DFT results

harmonic transition-state theory on r²SCAN+rVV10//rev-vdW-DF2 gives the surface step RhCl(CO)2* + AlH3* → AlH3Cl* + Rh(CO)2* on the Al/Rh-terminated (110) face of RhAl (remark: the same calculation in rev-vdW-DF2 missed its lab check on barriers; further bonds break past the saddle) a log10(kf/s⁻¹) at 200 °C, per site at unit coverages of 2.8, a log10(kf/s⁻¹) at 300 °C, per site at unit coverages of 4.5, a log10(kf/s⁻¹) at 400 °C, per site at unit coverages of 5.7 and a log10 of the reverse rate constant in s⁻¹ at 300 °C, per site at unit coverages of -3.3.

harmonic transition-state theory on r²SCAN+rVV10//rev-vdW-DF2 predicts that the surface reaction BH2F_ads → BHF_ads + H_ads on single-crystal Rh(211) (remark: the same calculation in rev-vdW-DF2 missed its lab check on barriers; the slab's lower magnetic state isn't used; further bonds break past the saddle) has a log₁₀ of the forward rate constant kf (s⁻¹) at 200 °C of 7.6, a log₁₀ of the forward rate constant kf (s⁻¹) at 300 °C of 8.8, a log₁₀ of the forward rate constant kf (s⁻¹) at 400 °C of 9.6 and a log10 of the reactive sticking probability at 300 °C of 0.0.

harmonic transition-state theory on rev-vdW-DF2 predicts that the step with initial state cyclo[CCCH2CH2CCCHCH]* and final state CCH2CH2CCCHCHC* on Ru (0001) (remark: this method missed its lab check on barriers) has a log₁₀ of the forward rate constant kf (s⁻¹) at 200 °C of 8.0, a log₁₀ of the forward rate constant kf (s⁻¹) at 300 °C of 8.9, a log₁₀ of the forward rate constant kf (s⁻¹) at 400 °C of 9.5 and a log10 of the reverse rate coefficient in s⁻¹ at 300 °C of 1.1.

harmonic transition-state theory on r²SCAN+rVV10//rev-vdW-DF2 gives the surface reaction Ta(NH3)I3(a) → Ta(NH3)I2(a) + I(a) on the N termination of ε-TaN(10-11) (remark: the same calculation in rev-vdW-DF2 missed its lab check on barriers; the saddle has no imaginary mode on a rigid slab) a log₁₀ of the forward rate constant kf (s⁻¹) at 200 °C of 11.8, a log₁₀ of the forward rate constant kf (s⁻¹) at 300 °C of 11.9, a log₁₀ of the forward rate constant kf (s⁻¹) at 400 °C of 11.9 and a log10 of the reverse rate constant in s⁻¹ at 300 °C, per site at unit coverages of 5.0.

harmonic transition-state theory on optB88-vdW//rev-vdW-DF2 predicts that the surface step AlH(CH3)2I* + ScI2* → AlH(CH3)I* + Sc(CH3)I2* on the Al/Sc-terminated (111) face of Al3Sc (remark: the same calculation in rev-vdW-DF2 missed its lab check on barriers; close to its periodic image, so may depend on the cell's size; only an estimate, as no saddle converged) has a log10(kf/s⁻¹) at 200 °C, per site at unit coverages of 10.9, a log10(kf/s⁻¹) at 300 °C, per site at unit coverages of 11.2, a log10(kf/s⁻¹) at 400 °C, per site at unit coverages of 11.5 and a log10 of the reverse rate constant in s⁻¹ at 300 °C, per site at unit coverages of 9.2.

harmonic transition-state theory on rev-vdW-DF2 gives the dissociation of adsorbed cyclo[CH(SiCl2)CHCHCHCH] into adsorbed Cp and SiCl2 on the Ni-terminated (100) surface of δ-Ni2Si (lattice parameters b < a < c) (remark: this method missed its lab check on barriers) a log₁₀ of the forward rate constant kf (s⁻¹) at 200 °C of 0.6, a log₁₀ of the forward rate constant kf (s⁻¹) at 300 °C of 3.1, a log₁₀ of the forward rate constant kf (s⁻¹) at 400 °C of 4.8 and a log10 of the reverse rate constant in s⁻¹ at 300 °C, per site at unit coverages of 3.6.

harmonic transition-state theory on rev-vdW-DF2 predicts that CHCHCHCCH* → CHCHCH* + CHC* on Al-terminated RuAl(100) (remark: this method missed its lab check on barriers) has a log₁₀ of the forward rate constant kf (s⁻¹) at 200 °C of -1.1, a log₁₀ of the forward rate constant kf (s⁻¹) at 300 °C of 1.5, a log₁₀ of the forward rate constant kf (s⁻¹) at 400 °C of 3.3 and a log10 of the reverse rate constant in s⁻¹ at 300 °C, per site at unit coverages of 5.3.

harmonic transition-state theory on RPBE//rev-vdW-DF2 gives the reaction dmap* → CH3N(CH3)CH2C(CH3)O* + H* on Ni/Si-terminated NiSi(010) (axes b < a < c) (dmap: 1-dimethylamino-2-propoxide) (remark: the barrier may be too low, as DFT didn't follow the whole path) a log₁₀ of the forward rate constant kf (s⁻¹) at 200 °C of 0.6, a log₁₀ of the forward rate constant kf (s⁻¹) at 300 °C of 2.7, a log₁₀ of the forward rate constant kf (s⁻¹) at 400 °C of 4.2 and a log10 of the reverse rate constant in s⁻¹ at 300 °C, per site at unit coverages of 0.9.

harmonic transition-state theory on optB88-vdW//rev-vdW-DF2 gives the surface reaction CH2CCH_ads → CH2CC_ads + H_ads on single-crystal Cu(111) (remark: the same calculation in rev-vdW-DF2 missed its lab check on barriers) a log₁₀ of the forward rate constant kf (s⁻¹) at 200 °C of -1.2, a log₁₀ of the forward rate constant kf (s⁻¹) at 300 °C of 1.3, a log₁₀ of the forward rate constant kf (s⁻¹) at 400 °C of 3.1 and a log10 of the reverse rate constant in s⁻¹ at 300 °C, per site at unit coverages of 4.6.

harmonic transition-state theory on RPBE//rev-vdW-DF2 gives the surface reaction CH3N(C)CH2CH2N(C)CH3_ads → CH3N(C)CH2CH2N(C)CH2_ads + H_ads on CoAl(110), Al/Co termination a log₁₀ of the forward rate constant kf (s⁻¹) at 200 °C of -1.6, a log₁₀ of the forward rate constant kf (s⁻¹) at 300 °C of 1.0, a log₁₀ of the forward rate constant kf (s⁻¹) at 400 °C of 2.8 and a log10 of the reverse rate constant in s⁻¹ at 300 °C, per site at unit coverages of 4.6.

harmonic transition-state theory on r²SCAN+rVV10//rev-vdW-DF2 predicts that the surface reaction CH3CH(CH)NC(CH3)N_ads → CH3CH(C)NC(CH3)N_ads + H_ads on single-crystal Co(0001) (remark: the same calculation in rev-vdW-DF2 missed its lab check on barriers) has a log₁₀ of the forward rate constant kf (s⁻¹) at 200 °C of 5.9, a log₁₀ of the forward rate constant kf (s⁻¹) at 300 °C of 7.2, a log₁₀ of the forward rate constant kf (s⁻¹) at 400 °C of 8.1 and a log10 of the reverse rate constant in s⁻¹ at 300 °C, per site at unit coverages of 9.9.

harmonic transition-state theory on RPBE//rev-vdW-DF2 predicts that the elementary step CH_ads → C_ads + H_ads at the Si-terminated NbSi2(10-12) surface has a log₁₀ of the forward rate constant kf (s⁻¹) at 200 °C of -3.0, a log₁₀ of the forward rate constant kf (s⁻¹) at 300 °C of -0.1, a log₁₀ of the forward rate constant kf (s⁻¹) at 400 °C of 1.9 and a log10 of the reverse rate constant in s⁻¹ at 300 °C, per site at unit coverages of 5.2.

harmonic transition-state theory on optB88-vdW//rev-vdW-DF2 gives the reaction SiF2CH3* → SiFCH3* + F* on Ru/Si-terminated CsCl-type RuSi(110) (remark: the same calculation in rev-vdW-DF2 missed its lab check on barriers) a log₁₀ of the forward rate constant kf (s⁻¹) at 200 °C of 5.5, a log₁₀ of the forward rate constant kf (s⁻¹) at 300 °C of 6.7, a log₁₀ of the forward rate constant kf (s⁻¹) at 400 °C of 7.6 and a log10 of the reverse rate constant in s⁻¹ at 300 °C, per site at unit coverages of 11.0.

harmonic transition-state theory on RPBE//rev-vdW-DF2 gives acetylacetonate release Zn(C2H5)(acac)* → Zn(C2H5)* + acac* on iridium (111) (acac: acetylacetonate) a log₁₀ of the forward rate constant kf (s⁻¹) at 200 °C of 13.0, a log₁₀ of the forward rate constant kf (s⁻¹) at 300 °C of 13.1, a log₁₀ of the forward rate constant kf (s⁻¹) at 400 °C of 13.1, a log10 of the reverse rate constant in s⁻¹ at 300 °C, per site at unit coverages of 9.1 and a log10 of the reactive sticking probability at 300 °C of -7.4.

harmonic transition-state theory on rev-vdW-DF2 predicts that the decomposition SiH2* → SiH* + H* over MnP-structured RhSi (011), Si termination, axes b < a < c (remark: this method missed its lab check on barriers; the saddle has no imaginary mode on a rigid slab) has a log₁₀ of the forward rate constant kf (s⁻¹) at 200 °C of 8.1, a log₁₀ of the forward rate constant kf (s⁻¹) at 300 °C of 8.9, a log₁₀ of the forward rate constant kf (s⁻¹) at 400 °C of 9.5 and a log10 of the reverse rate constant in s⁻¹ at 300 °C, per site at unit coverages of 9.2.

harmonic transition-state theory on r²SCAN+rVV10//rev-vdW-DF2 gives SiCl2CH2CHCH2* dissociation to SiClCH2CHCH2* + Cl* on Si-terminated PtSi(011) (cell axes ordered b < a < c) (remark: the same calculation in rev-vdW-DF2 missed its lab check on barriers) a log₁₀ of the forward rate constant kf (s⁻¹) at 200 °C of 12.1, a log₁₀ of the forward rate constant kf (s⁻¹) at 300 °C of 12.2, a log₁₀ of the forward rate constant kf (s⁻¹) at 400 °C of 12.3 and a log10 of the reverse rate constant in s⁻¹ at 300 °C, per site at unit coverages of 6.9.